{"compound": "Bi2SbAs", "space_group": "Pm", "method": "PBEsol", "alloy formation enthalpy from the R3m parent compounds BiSb and BiAs [meV/atom]": 25.56}